C16H8Cl2Cu2N4O2 (P-1); r2SCAN+rVV10; ratio of bulk to shear moduli (K/G): 2.81; longitudinal sound velocity v_L: 3.78 km/s; transverse acoustic velocity: 1.86 km/s; average acoustic velocity: 2.08 km/s; θ_D: 286 K; minimum lattice thermal conductivity κ_min: 0.88 W/m-K